{"compound": "Pb2MgNpO8", "space_group": "Cmmm", "method": "r²SCAN shifted to the HSE06 gap", "zero-frequency electronic refractive index": 2.16, "high-frequency dielectric constant": 4.64, "n(589 nm)": 2.23, "long-wavelength refractive-index anisotropy": 0.166, "589 nm birefringence": 0.171, "Abbe no.": 20}
{"compound": "BaSrNi", "space_group": "C2/m", "method": "r²SCAN+rVV10", "mean atomic volume [Å^3/atom]": 40}
{"compound": "K7CaGd2B15O30", "space_group": "R32", "method": "r²SCAN", "electron effective mass [mₑ]": 0.66}
{"compound": "CrPt6Ga", "space_group": "P4/mmm", "method": "r²SCAN", "theoretical density [g/cm3]": 18}
{"compound": "Rb2KUSe4", "space_group": "P2/m", "method": "r²SCAN+rVV10", "energy above hull (E_hull) [meV/atom]": 25, "atomization energy per atom [eV per atom]": 3.89, "theoretical density [g/cm3]": 4.78, "formation energy with SOC [eV per atom]": -1.475}
{"compound": "BaSrLaBiO6", "space_group": "P222", "method": "r²SCAN", "magnitude of CQ(Bi) [MHz]": 10.4, "highest nuclear quadrupole resonance frequency of bismuth [MHz]": 1.68}
{"compound": "La2CuPtO6", "space_group": "C2/m", "method": "r²SCAN+U", "energy above hull (E_hull) [meV/atom]": 10, "theoretical density [g/cm3]": 8.31, "formation energy with SOC [eV per atom]": -2.347}
{"compound": "CsRb2PaO4", "space_group": "C2/m", "method": "r²SCAN", "elastic constant C11 [GPa]": 63.0, "elastic constant C12 [GPa]": 19.4, "elastic constant C13 [GPa]": 17.5, "elastic constant C22 [GPa]": 145, "elastic constant C23 [GPa]": 18.9, "elastic constant C33 [GPa]": 66.6}